First-principles data

Task: estimate the r²SCAN result for hafnium on the gallium site near the interface of a-Al2O3 on a-InGa3Zn2O8 (0.2 Å into the amorphous InGa3Zn2O8 from interface 1, at a site bonded to 4 O, Fermi level at the VBM of amorphous InGa3Zn2O8, against hcp Hf and α-Ga) (remark: one site in one model; not checked against measurements).
Answer: formation energy for a defect charge of +1 -6.25 eV

Task: estimate the HSE06 ΔSCF on r2SCAN+rVV10 geometries result for a C atom (in C9H24N3Zr; bonded to 3 H and N; C-N 1.44 Å; one of 2 alike) of reacted Zr(NEtMe)4 (split into C9H24N3Zr (on O and Si) and C3H8N (on Si)) on dehydrated amorphous SiO2 with strained, exposed Si sites and 1.4 free OH/nm² (coverage 0.69 × 10¹⁴ cm⁻²) (remark: not checked against measurements; one small patch, and a learned potential made the glass; the surface is metastable, as it has a lower form; other products may be lower).
Answer: C 1s core-level binding-energy shift relative to C bonded to 3 H and N in gaseous Zr(NEtMe)4, averaged over 4 such atoms 0.11 eV

Q: What does ωB97M-V//ωB97X-D3(BJ) give for the gas-phase dissociative ionization e⁻ + PtHMe(cod) → PtMe(cod) + H⁺ + 2 e⁻ (cod: 1,5-cyclooctadiene) (remark: not checked against measurements)?
A: The thermochemical threshold E_th(0 K) is 16.94 eV.

Q: What does optB86b-vdW on r2SCAN geometries give for scandium diffusing by the vacancy mechanism in TiSi2 (Fddd) (substituting for Ti, as a complex with a vacant Ti site, axes ordered a < b < c) (remark: not checked against measurements; an upper bound; activation energies built on it missed their lab check)?
A: The E_m along [101] is 3.79 eV, the upper bound on the barrier to 3D long-range migration, E_m is 3.84 eV and the E_saddle,max (solute hops) − E_min (solute–vacancy pair) is 3.49 eV.